When the Rh(In) defect in indium gallium zinc oxide in R3m (ordered approximant, 1×10²⁶ neutral defects/m³) is calculated with HSE06 (partly with r²SCAN force constants) + T-matrix and Boltzmann transport (remark: the same calculation in r2SCAN missed its lab check; the real, disordered material conducts heat much less well), the average rate of phonon scattering by defects at 0.5 THz is 0.0042 ns⁻¹, the average rate of phonon scattering by defects at 1 THz is 0.065 ns⁻¹, the average rate of phonon scattering by defects at 1.5 THz is 0.34 ns⁻¹, the average rate of phonon scattering by defects at 2 THz is 1.0 ns⁻¹, the average rate of phonon scattering by defects at 3 THz is 33 ns⁻¹ and the average rate of phonon scattering by defects at 4 THz is 26 ns⁻¹.
When Al on C's site in 4H-SiC in P63mc (4H polytype, hexagonal (h) C site, charge +4, 1 unpaired electron, Al relaxed off the site, like an interstitial beside a vacancy, no free-carrier scattering, 1e20 defects/cm³) is calculated with PBEsol (partly with r²SCAN force constants) + T-matrix and Boltzmann transport (remark: the same calculation in r2SCAN missed its lab check on dopants that give free carriers; the defect's scattering is probably a little low; leaves out scattering by the defect's spin or reorientation; rough, as its electronic state depends on the k-points; sensitive to a small gap between the defect's levels), the average rate of phonon scattering by defects at 2 THz is 2.7 ns⁻¹, the average rate of phonon scattering by defects at 3 THz is 24 ns⁻¹, the average rate of phonon scattering by defects at 4 THz is 190 ns⁻¹, the average rate of phonon scattering by defects at 6 THz is 320 ns⁻¹, the average rate of phonon scattering by defects at 8 THz is 190 ns⁻¹ and the average rate of phonon scattering by defects at 12 THz is 210 ns⁻¹.
We ran r²SCAN + T-matrix and Boltzmann transport on the Co(i) defect in c-silicon (defect charge +1, spin moment 2 μB, concentration 1·10²⁰ cm⁻³, neglecting scattering by free electrons and holes) (remark: this method missed its lab check on dopants that give free carriers; leaves out scattering by the defect's spin or reorientation) and found that its average rate of phonon scattering by defects at 1 THz is 0.13 ns⁻¹, its average rate of phonon scattering by defects at 1.5 THz is 0.86 ns⁻¹, its average rate of phonon scattering by defects at 2 THz is 3.9 ns⁻¹, its average rate of phonon scattering by defects at 3 THz is 76 ns⁻¹, its average rate of phonon scattering by defects at 4 THz is 100 ns⁻¹ and its average rate of phonon scattering by defects at 6 THz is 56 ns⁻¹.
When the Cu(i) defect in zinc-blende aluminum antimonide (+1 charge state, 1 × 10²⁰ defects per cm³, excluding phonon scattering by free carriers) is calculated with PBEsol (partly with r²SCAN force constants) + T-matrix and Boltzmann transport (remark: the same calculation in r2SCAN missed its lab check on dopants that give free carriers; the defect's scattering is probably a little low; rough, as an atom is too loosely held to be harmonic), the average rate of phonon scattering by defects at 0.5 THz is 0.040 ns⁻¹, the average rate of phonon scattering by defects at 1 THz is 1.3 ns⁻¹, the average rate of phonon scattering by defects at 1.5 THz is 26 ns⁻¹, the average rate of phonon scattering by defects at 2 THz is 45 ns⁻¹ and the average rate of phonon scattering by defects at 3 THz is 47 ns⁻¹.
When Ca on C's site in C in Fd-3m (neutral, 1e20 defects/cm³) is calculated with PBEsol (partly with r²SCAN force constants) + T-matrix and Boltzmann transport (remark: the same calculation in r2SCAN missed its lab check; rough, as its electronic state depends on the k-points; the force constants are rough; sensitive to a small gap between the defect's levels), the average rate of phonon scattering by defects at 4 THz is 4.4 ns⁻¹, the average rate of phonon scattering by defects at 6 THz is 25 ns⁻¹, the average rate of phonon scattering by defects at 8 THz is 290 ns⁻¹, the average rate of phonon scattering by defects at 12 THz is 130 ns⁻¹, the average rate of phonon scattering by defects at 16 THz is 160 ns⁻¹ and the average rate of phonon scattering by defects at 24 THz is 140 ns⁻¹.
We ran PBEsol (partly with r²SCAN force constants) + T-matrix and Boltzmann transport on the H(i) defect in cubic gallium antimonide (+1 charge state, 1 × 10²⁰ defects per cm³, excluding phonon scattering by free carriers) (remark: the same calculation in r2SCAN missed its lab check on dopants that give free carriers; the defect's scattering is probably a little low; the host's gap nearly or wholly closes in this functional; rough, as an atom is too loosely held to be harmonic) and found that its average rate of phonon scattering by defects at 0.5 THz is 0.093 ns⁻¹, its average rate of phonon scattering by defects at 1 THz is 8.1 ns⁻¹, its average rate of phonon scattering by defects at 1.5 THz is 39 ns⁻¹, its average rate of phonon scattering by defects at 2 THz is 21 ns⁻¹ and its average rate of phonon scattering by defects at 3 THz is 3.2 ns⁻¹.
When interstitial B in zinc-blende GaP in F-43m (charge +1, no free-carrier scattering, 1e20 defects/cm³) is calculated with PBEsol (partly with r²SCAN force constants) + T-matrix and Boltzmann transport (remark: the same calculation in r2SCAN missed its lab check on dopants that give free carriers; the defect's scattering is probably a little low; from a small supercell, whose images affect the defect strongly), the average rate of phonon scattering by defects at 0.5 THz is 0.15 ns⁻¹, the average rate of phonon scattering by defects at 1 THz is 5.8 ns⁻¹, the average rate of phonon scattering by defects at 1.5 THz is 130 ns⁻¹, the average rate of phonon scattering by defects at 2 THz is 78 ns⁻¹ and the average rate of phonon scattering by defects at 3 THz is 65 ns⁻¹.
When Cu on B's site in zinc-blende BP in F-43m (charge -2, no free-carrier scattering, 1e20 defects/cm³) is calculated with PBEsol (partly with r²SCAN force constants) + T-matrix and Boltzmann transport (remark: the same calculation in r2SCAN missed its lab check on dopants that give free carriers; from a small supercell, whose images affect the defect strongly), the average rate of phonon scattering by defects at 1.5 THz is 0.20 ns⁻¹, the average rate of phonon scattering by defects at 2 THz is 0.77 ns⁻¹, the average rate of phonon scattering by defects at 3 THz is 8.9 ns⁻¹, the average rate of phonon scattering by defects at 4 THz is 280 ns⁻¹, the average rate of phonon scattering by defects at 6 THz is 79 ns⁻¹ and the average rate of phonon scattering by defects at 8 THz is 110 ns⁻¹.